DFT results

| Compound | Case | Method | Remark | Result |
|---|---|---|---|---|
| Mg on Ga's site with added H near the interface of amorphous SiO2 on amorphous InGaZnO4 (model 2) | 3.9 Å into the a-InGaZnO4 from interface 1 | HSE | one site in one model; this method missed its lab check | isotropic hyperfine coupling constant A_iso of the 17O nucleus with the most spin density, charge state +1 -57.1 MHz |
| interstitial oxygen near the interface between amorphous Al2O3 and the underlying amorphous InGaZn4O7 | 0.3 Å into the amorphous Al2O3 from interface 2, bonded to 1 Al + 1 O at charge 0, bonded to 2 Al + 1 Ga at charge -2 | HSE | one site in one model; this method missed its lab check | isotropic hyperfine coupling constant A_iso of the 17O nucleus with the most spin density, charge state -1 -52.6 MHz |
| N on O's site with added H near the interface of amorphous Al2O3 on bixbyite In2O3(001) | 0.1 Å into the bixbyite In2O3 from interface 1 | HSE | one site in one model; the passivant doesn't stay bonded at the defect; this method missed its lab check | isotropic hyperfine coupling constant A_iso of the 17O nucleus with the most spin density, charge state +4 -40.1 MHz |
| V_Ga + H near the interface of an amorphous Al2O3 film on amorphous InGa3Zn2O8 | 2.2 Å into the a-InGa3Zn2O8 from interface 1 | HSE | one site in one model; the defect moves or rebonds away from this site; this method missed its lab check | isotropic hyperfine coupling constant A_iso of the 17O nucleus with the most spin density, charge state -1 -50.1 MHz |
| interstitial oxygen near the interface between amorphous HfO2 and the underlying amorphous In3GaZn2O8 | layer: amorphous HfO2, distance from interface 1: 5.9 Å, bonded atoms: 2 Hf + 1 O (charge +2), 3 Hf (charge -2) | HSE | one site in one model; this method missed its lab check | isotropic hyperfine coupling constant A_iso of the 17O nucleus with the most spin density, charge state -1 -67.4 MHz |